DFT results

Compound & System & Theory & Remark & Result \\
\hline
GeSe$_{2}$ in the amorphous state & one N2 molecule, at one cell's bottleneck, centred 2.51 Å from the nearest atom of the undisturbed glass, closest contact N to Se 3.03 Å & rev-vdW-DF2 on r2SCAN+rVV10 geometries & not checked against measurements; a learned potential made the glass; the top is approximate, as no saddle converged & barrier to permeation (highest point of the easiest path through the glass, relative to the free gas) 0.51 eV; barrier to diffusion (highest point of the easiest path through the glass, relative to the lowest site) 0.75 eV \\
Na$_{2}$Si$_{2}$O$_{5}$ in the amorphous state & one H2O molecule, at one cell's bottleneck, in a ring of 4 Na, 2 Si and 6 O atoms, centred 1.94 Å from the nearest atom of the undisturbed glass, closest contact H to O 1.48 Å & r2SCAN on r2SCAN+rVV10 geometries & not checked against measurements; a learned potential made the glass; bonds of the glass change; for the intact gas, which may also react with the glass; one of the path's saddles is unconfirmed, so the barrier may be too low; a lower path may be missing & barrier to permeation (highest point of the easiest path through the glass, relative to the free gas) 0.38 eV; barrier to diffusion (highest point of the easiest path through the glass, relative to the lowest site) 1.33 eV \\
TiSi$_{2}$O$_{6}$ in the amorphous state & one NH3 molecule, at one cell's bottleneck, in a ring of 3 Ti, 3 Si and 6 O atoms, centred 1.84 Å from the nearest atom of the undisturbed glass, closest contact H to O 2.00 Å & r2SCAN+rVV10 & not checked against measurements; a learned potential made the glass & barrier to permeation (highest point of the easiest path through the glass, relative to the free gas) 0.31 eV; barrier to diffusion (highest point of the easiest path through the glass, relative to the lowest site) 1.41 eV; zero-point correction to the barrier to permeation 0.15 eV \\
amorphous GeO2 & one HF molecule, at one cell's bottleneck, in a ring of 9 Ge and 9 O atoms, centred 2.43 Å from the nearest atom of the undisturbed glass, closest contact H to O 1.75 Å & r2SCAN on r2SCAN+rVV10 geometries & not checked against measurements; a learned potential made the glass & barrier to permeation (highest point of the easiest path through the glass, relative to the free gas) -0.04 eV; barrier to diffusion (highest point of the easiest path through the glass, relative to the lowest site) 0.48 eV \\